First-principles data

Task: estimate the r²SCAN+rVV10 result for tetragonal Al2TeSe2 (I4_1md).
Answer: calculated band gap E_g 2.89 eV

Task: estimate the HSE06 hybrid DFT result for cubic VZrF6 (Fm-3m).
Answer: calculated band gap E_g 3.20 eV